Calculated properties

When an ultrathin sheet of WMoS2Te2 (with +2.4% equibiaxial strain applied in the sheet plane) is calculated with HSE03, the IP is 5.36 eV.
When B2 LiMg (Pm-3m) is calculated with PBE, the cell volume per atom is 20.2 Å3/atom.
We ran PBE on tetragonal NaGdO2 (I41/amd) and found that its largest local magnetic moment (spin contribution) is 6.768 μB.
We ran r²SCAN on the neutral oxygen interstitial in MgCu2-type BaPd2 (Ba-rich environment, 24 atoms per supercell) and found that its ΔE_f is -1.09 eV.
When the neutral carbon vacancy (site 3 of 4) in monoclinic HfTa2C3 (P2/m) (cell size N_atoms = 24) is calculated with PBEsol, the average DOS within approximately ±0.4 eV of the Fermi level is 0.307 states/eV per atom.
When orthorhombic SrCa3Zn2N4 (Amm2) is calculated with PBEsol, the m_e* is 1.28 m_e.
When an ultrathin sheet of Sn2SeSO8 is calculated with SCAN (remark: doubtful), the EA is 4.14 eV.
We ran PBE on an ultrathin sheet of FeS and found that its work function φ is 4.86 eV.